Calculated properties

BaMg (space group P4/mmm) / MS1 / volume: 42 Å³/atom
HgBe3S2Te2 (space group R3m) / DFT-HSE06 / density of states within about 0.2 eV of the Fermi level: 0.156 states/eV per atom
MgPd3Cu2 (space group P-3m1) / PBEsol+SOC / density of states within about 0.2 eV of the Fermi level: 0.226 states/eV per atom
NbPt3 (space group Fmmm) / PBEsol+DMFT / largest lasting moment of a d shell in the paramagnet: 0.097 μB / largest instantaneous moment of a d shell: 1.707 μB / mass enhancement of the quasiparticles: 1.066
W10AgAu (space group C2/m), on the lattice of Ta10AgAu / DFT-PBEsol / density of states within about 0.4 eV of the Fermi level: 0.702 states/eV per atom
BiSb3O8 (space group C2), biaxially strained by +2% in the (001) plane / DFT-HSE06 / calculated band gap: 3.6 eV
Zr4N (space group Pm-3m) / DFT-r2SCAN / Poisson's ratio (Hill average): 0.274 / longitudinal speed of sound in a polycrystal: 5.950 km/s / transverse speed of sound in a polycrystal: 3.320 km/s / elastic Debye temperature: 412.4 K
Si (space group P2_1/m), at 8 GPa / DFT-r2SCAN / longest distance from Si to its first shell of neighbours: 2.337 Å / change in volume: -7.495 %
HgSiSe (space group Pmn2_1) / DFT-r2SCAN (remark: without LO-TO splitting) / highest zone-center phonon: 303 cm-1
FrNa2I2Br (space group Cm) / DFT-HSE06 / calculated band gap: 4.1 eV
KCl2 (space group I4/mmm), on the lattice of RbCl2 / DFT-PBEsol / calculated smallest direct gap: 2.853 eV
YClBr2 (space group C2/m), biaxially strained by +2.25% in the (001) plane / DFT (LDA) / lowest optical phonon at the zone centre (negative if imaginary): 36.10 cm⁻¹
NaLi2LaBi2 (space group P-3m1) / DFT-r2SCAN / formation energy: -0.9 eV/atom
B3As2Sb (space group Imm2) / DFT-PBEsol / formation energy: 0.1 eV/atom
hexagonal InFeO3 / WC (remark: not the ground state) / density of states within about 0.2 eV of the Fermi level: 0.597 states/eV per atom / spin polarisation near the Fermi level: 29.30 % / largest spin moment on one atom: 3.517 μB
Mg2HfO4 (space group Fd-3m), at 8 GPa / DFT-r2SCAN / lowest optical phonon at the zone centre (negative if imaginary): 131.9 cm⁻¹ / mean lattice thermal conductivity at 300 K: 23.05 W/(m K) / mean lattice thermal conductivity at 300 K with a single isotope of each element: 23.50 W/(m K)
LuCoSi (space group P4/nmm) / SevenNet-0 (machine-learned potential) / elastic constant C44: 36.04 GPa / Poisson's ratio (Hill average): 0.305 / longitudinal speed of sound in a polycrystal: 4.063 km/s / transverse speed of sound in a polycrystal: 2.154 km/s / elastic Debye temperature: 280.6 K
Al2NP (space group R3m), biaxially strained by -3% in the (0001) plane / DFT (LDA) / energy relative to the unstrained cell: 18.60 meV/atom / mean in-plane stress, positive in tension: -6.331 GPa
HgSnCl6 (space group R-3) / DFT (LDA) (remark: without LO-TO splitting) / highest zone-center phonon: 297 cm-1
SrBa3S4 (space group P4/mmm) / revTPSS / hole mass (harmonic mean over directions): 0.589 m_e
CoB (space group Pnma), +1.6% biaxial strain in the (001) plane, other dimensions held / WC / density of states within about 0.2 eV of the Fermi level: 0.242 states/eV per atom
Hg2SnGeP4 (space group I-4) / evGW@r2SCAN / calculated band gap: 0.5 eV
zinc-blende GaSb, biaxially strained by -1.2% in the (111) plane / r2SCAN+rVV10 / volume: 28 Å³/atom
SnGe2O6 (space group P-31m) / r2SCAN+D3(BJ) / static dielectric constant: 12
NiV2Te4 (space group C2/m) / DFT-HSE06 / density of states within about 0.2 eV of the Fermi level: 0.399 states/eV per atom
InSnSb2 (space group Cmmm) / DFT-PBEsol / formation energy: 0.0 eV/atom
ScAlO3 (space group R3c) / DFT-PBEsol / hole mass (harmonic mean over directions): 1.096 m_e / shear modulus (Hill average): 103.3 GPa / Young's modulus (Hill average): 262.4 GPa / elastic constant C11: 382.5 GPa / elastic constant C12: 177.3 GPa / elastic constant C13: 99.27 GPa [lab value: ScAlO3 (perovskite, Pnma): shear modulus 140 GPa (isotropic aggregate)]
Ag2CdSnTe4 (space group I-42m) / DFT-r2SCAN / formation energy: -0.3 eV/atom
Co2AlSi (space group Fm-3m), +0.8% biaxial strain in the (110) plane / DFT-HSE06 / volume: 11 Å³/atom
La6Cu2SiGeSe14 (space group P3), -3.6% [1-100] uniaxial strain / DFT-r2SCAN / energy relative to the unstrained cell: 8.260 meV/atom / uniaxial stress, positive in tension: -2.814 GPa
TiCuCoAl (space group F-43m) / PET-OMat-S (machine-learned potential) (remark: without LO-TO splitting) / highest zone-center phonon: 309 cm-1
Ti3V3C2N4 (space group P3m1) / r2SCAN+SOC (remark: doubtful: it includes the strain energy of another functional's geometry) / formation energy: -1.3 eV/atom